{"formula": "N2H4 adsorbed on bare amorphous InGaZnO4", "case": "coverage 0.86 per nm², intact", "xc": "r2SCAN+rVV10", "remark": "one small patch, and a learned potential made the glass", "total Bader charge summed over the adsorbate atoms, net of nuclear charge [e]": 0.17, "ΔE_vac on adsorption [eV]": -1.35}
{"formula": "gaseous AlMe2F⁺", "case": "doublet, cation of: fluorodimethylaluminium", "xc": "ωB97X-D3(BJ)", "min. Al-C distance (centre to ligand) [Å]": 1.932, "largest Al–C separation between centre and ligand [Å]": 2.188, "Al–F distance [Å]": 1.620, "C-Al-C bond angle [deg]": 109, "θ_min(C–Al–F) [deg]": 107, "maximum C-Al-F angle [deg]": 144}
{"formula": "intralayer S_i in freestanding 1L-WS2 (2H, biaxial strain ε = +4%)", "xc": "rev-vdW-DF2", "remark": "the same atoms are lower as another defect; an unsure charge correction; such values missed their lab check", "transition level ε(0/-2) measured from the VBM [eV]": 1.59, "transition level ε(0/-2) measured down from the CBM [eV]": -0.58, "defect level ε(0/-2) with respect to the vacuum level [eV]": -4.15}
{"formula": "the gas-phase reaction MoF6 + Si(NH2)3 → MoF5 + SiF(NH2)3", "case": "second reactant: a molecular model of a K centre, which is a threefold Si with an unpaired electron; surface modeled: silicon nitride", "xc": "PW6B95-D3(BJ)//ωB97X-D3(BJ)", "remark": "not checked against measurements; the pair has a much lower bound form, so the molecule may stay on the site instead", "enthalpy of reaction at 298 K [kJ/mol]": -324.8}
{"formula": "Rh cluster of 2 atoms on β-Si3N4(10-10) carrying 4.5 NH2/nm² and 4.5 NH/nm²", "case": "minimum-energy configuration found, non-reacted with the surface", "xc": "rev-vdW-DF2", "remark": "the same calculation in r2SCAN+rVV10 missed its lab check; an atom lies within the surface; may include a change of the surface itself", "island binding energy per atom with respect to well-separated adatoms (> 0 if bound) [eV]": 0.56, "energy cost of splitting off one atom as an isolated adatom [eV]": 1.11}
{"formula": "uncovered (0001) face of ruthenium", "case": "C atom (bonded to 3 H and Al, and to Ru of the surface; one of 2 alike) of intact adsorbed AlHMe2, surface coverage 0.99 nm⁻²", "xc": "RPBE ΔSCF on r2SCAN+rVV10 geometries", "remark": "not checked against measurements; at best metastable, as a reacted form is lower", "core-level C 1s binding-energy shift (relative to C bonded to 3 H and Al in gaseous AlHMe2, after adding the adsorbate-free surface's work function) [eV]": -1.39}
{"formula": "gas-phase dissociation ZnCl(StBu)⁺ → ZnCl⁺ + StBu", "xc": "ωB97M-V//ωB97X-D3(BJ)", "remark": "not checked against measurements", "reaction energy for dissociation at 0 K [eV]": 3.46}
{"formula": "reaction Rh(acac)3* → Rh(CH3C(O)CHC(CH2)O)(acac)2* + H* on Rh(111) precovered with 3.8 CO per nm²", "case": "1.57 nm² cell, acac: acetylacetonate", "xc": "harmonic transition-state theory on r2SCAN+rVV10//rev-vdW-DF2", "remark": "the same calculation in rev-vdW-DF2 missed its lab check on clean surfaces' barriers; the barrier may be too high, as the path starts above the reactants' lowest state; the slab's lower magnetic state isn't used; may be too fast, as any rise to the separated fragments isn't counted", "lg(k_fwd/s⁻¹) at 200 °C": 10.6, "lg(k_fwd/s⁻¹) at 300 °C": 11.2, "lg(k_fwd/s⁻¹) at 400 °C": 11.5}
{"formula": "amorphous 1:3:2 indium-gallium-zinc oxide", "case": "Ga atom (bonded to 4 O at 1.78 to 1.94 Å), melt-quench model no. 2, without defects", "xc": "LAK on r2SCAN geometries", "remark": "such values missed their lab check; a learned potential made the glass", "⁷¹Ga quadrupole coupling constant (C_Q) [MHz]": -23.5}
{"formula": "XeF2(ads) on bare cubic-phase TaN(100), distorted", "case": "coverage 0.65 per nm², reacted: split into Xe (on Ta) and 2 × F (on Ta), 2 Xe-F bonds opened", "xc": "rev-vdW-DF2", "remark": "the thin slab distorts; the surface is metastable, as it has a lower form", "length of the shortest adsorbate-to-surface F-Ta bond [Å]": 1.93}
{"formula": "zero-bias junction of FE ZrO2(001) (Pca2_1) with Ta-terminated TaN(111) on both sides", "case": "t_FE = 8 cation layers, B1-TaN strained to the FE lattice, abrupt monodomain model, P vs. cubic fluorite", "xc": "TASK on r2SCAN+rVV10 geometries", "remark": "the same calculation in HSE06 missed its lab check; an electrode reconstructed", "electron barrier height for polarization directed away from the interface [eV]": 1.11, "E_C − E_F at the interface that the polarisation points towards [eV]": 1.77, "hole barrier Φ_h at the interface with negative bound polarization charge [eV]": 4.02, "E_F − E_V at the interface that the polarisation points towards [eV]": 3.37}
{"formula": "polar orthorhombic (Pca21) ZrO2 with Nb on 6.25% of the cation sites and N on 3.12% of the anion sites", "case": "stress-free, one quasi-random Zr30Nb2O62N2 cell, single domain, axis 1 the long one and 3 along the polarization as counted from fluorite", "xc": "DFT-r2SCAN", "remark": "not checked against measurements", "elastic stiffness coefficient c44 (Voigt notation) [GPa]": 85, "elastic stiffness coefficient c55 (Voigt notation) [GPa]": 80, "elastic stiffness coefficient c66 (Voigt notation) [GPa]": 116}